According to DFT-HSE06, a neutral Zn-on-Zr antisite defect (ZnZr) in Zr<sub>2</sub>Zn<sub>3</sub>Al<sub>3</sub> in Pmmm (32-atom cell, from the pure elements) (remark: doubtful: it includes the strain energy of another functional's geometry) has a formation energy of 3.23 eV. At the DFT-r2SCAN level, a neutral N vacancy (site 6 of 6) in GaAl5N6 in P3m1 (48-atom cell, from the pure elements) shows a formation energy of 6.58 eV.